DFT results

Calculations on Sn₂MgY₂ (P4/mbm) with r2SCAN yield a N_4d(E_F) of Y in states/(eV·Y atom) of 0.52, a N_5s(E_F) of Sn in states/(eV·Sn atom) of 0.004 and a N_5p(E_F) of Sn in states/(eV·Sn atom) of 0.15.